DFT results

At the DFT (PBE) level, tetragonal Ca-Li compound CaLi2 (space group I4/mmm) shows a density of states within about 0.2 eV of the Fermi energy of 0.791 states/eV per atom and an average vF of 5.143 10⁵ m/s.
According to DFT (PBEsol), hexagonal Ru-Ir compound RuIr (11-20) (space group P-6m2) (8.1 Å slab) has a density of states within about 0.2 eV of the Fermi energy of 1.510 states/eV per atom.
According to revPBE, a (001)-oriented slab of NiSi (nickel monosilicide) (about 11 Å thick, with platinum in place of the outermost nickel) has a density of states within about 0.2 eV of the Fermi energy of 0.367 states/eV per atom.
At the WC level, corundum-type titanium(III) oxide (remark: doubtful) shows a density of states within about 0.2 eV of the Fermi energy of 0.415 states/eV per atom.